## scheelite-type hafnium germanate, (101)-oriented surface, 8.8 Å thin film
HSE06@PBE results
computed smallest direct gap: 5.204 eV

## titanium dioxide, (100)-oriented film, ≈9-Å-thick layer
HSEsol results
computed smallest direct gap: 3.926 eV